Q: What does r2SCAN+rVV10 give for NaKSbAsF10 (P1, No. 1)?
A: The shear modulus is 6 GPa and the Young's modulus is 15 GPa.

Q: What does r2SCAN+rVV10 give for MgNa2Cl4 (Fd-3m, No. 227)?
A: The shear modulus is 11 GPa and the Young's modulus is 30 GPa.